First-principles data

At the PBE+D3(BJ) level, orthorhombic In$_{3}$Al$_{3}$P$_{3}$Sb$_{2}$As (space group Pmm2) (remark: doubtful: it includes the strain energy of another functional's geometry) shows an energy of mixing from InAlPAs and InAlPSb in the Pmm2 structure of 11.40 meV/atom.